| Crystal | Symmetry | System | Functional | Remark | Result |
|---|---|---|---|---|---|
| 3C-carborundum | - | F(C) center, charge +3, no free-carrier scattering, 1e20 defects/cm³ | HSE06 (partly with r2SCAN force constants) + T-matrix and Boltzmann transport | the same calculation in r2SCAN missed its lab check on dopants that give free carriers; rough, as a distortion around the defect is nearly unstable | mean phonon-defect scattering rate from the mass change alone (2 THz) 0.0041 ns⁻¹; mean phonon-defect scattering rate from the mass change alone (3 THz) 0.022 ns⁻¹; mean phonon-defect scattering rate from the mass change alone (4 THz) 0.075 ns⁻¹; mean phonon-defect scattering rate from the mass change alone (6 THz) 0.48 ns⁻¹; mean phonon-defect scattering rate from the mass change alone (8 THz) 2.4 ns⁻¹; mean phonon-defect scattering rate from the mass change alone (12 THz) 2.7 ns⁻¹ |
| rhombohedral IGZO (ZnInGaO4) | R3m | As(Ga) center, ordered model, charge +2, no free-carrier scattering, 1e20 defects/cm³ | HSE06 (partly with r2SCAN force constants) + T-matrix and Boltzmann transport | the same calculation in r2SCAN missed its lab check on dopants that give free carriers; the real, disordered material conducts heat much less well | mean phonon-defect scattering rate from the mass change alone (0.5 THz) 3e-05 ns⁻¹; mean phonon-defect scattering rate from the mass change alone (1 THz) 0.00047 ns⁻¹; mean phonon-defect scattering rate from the mass change alone (1.5 THz) 0.0025 ns⁻¹; mean phonon-defect scattering rate from the mass change alone (2 THz) 0.0077 ns⁻¹; mean phonon-defect scattering rate from the mass change alone (3 THz) 0.013 ns⁻¹; mean phonon-defect scattering rate from the mass change alone (4 THz) 0.13 ns⁻¹ |
| sapphire (aluminum(III) oxide) | - | Cu(Al) center, charge -2, Cu relaxed off the site, no free-carrier scattering, 1e20 defects/cm³ | HSE06 (partly with r2SCAN force constants) + T-matrix and Boltzmann transport | the same calculation in r2SCAN missed its lab check on dopants that give free carriers | mean phonon-defect scattering rate from the mass change alone (2 THz) 0.15 ns⁻¹; mean phonon-defect scattering rate from the mass change alone (3 THz) 0.99 ns⁻¹; mean phonon-defect scattering rate from the mass change alone (4 THz) 4.6 ns⁻¹; mean phonon-defect scattering rate from the mass change alone (6 THz) 85 ns⁻¹; mean phonon-defect scattering rate from the mass change alone (8 THz) 80 ns⁻¹; mean phonon-defect scattering rate from the mass change alone (12 THz) 36 ns⁻¹ |